Computed values

Crystal & Symmetry & Method & Remark & Energy of formation [eV/atom] \\
\hline
NbRhCoNi3 & R3m & PET-OMat-S (machine-learned potential) & not the ground state & -0.20 \\
rhombohedral LaSI & R-3m & r2SCAN+D3(BJ) & - & -2.39 \\